Simulation summary

## ordered Ge2.5Si0.5N4 in I-4, No. 82, shear strain of +2.25% between the [100] and [001] directions
HSE06@PBE results
calculated E_g: 3.30 eV

## BiAsSe2Te, atomically thin sheet
PBE results
calculated E_g: 0.90 eV

## ordered LiTa0.5Nb0.5O3 in R-3, No. 148, (0001) in-plane biaxial strain of +3.6%
PBE0@PBE results
calculated E_g: 5.24 eV

## ordered Mg0.5Cd0.5Ga2O4 in F-43m, No. 216, +2% biaxial (001) strain at constant perpendicular cell length
HSE06@PBE results
calculated E_g: 3.34 eV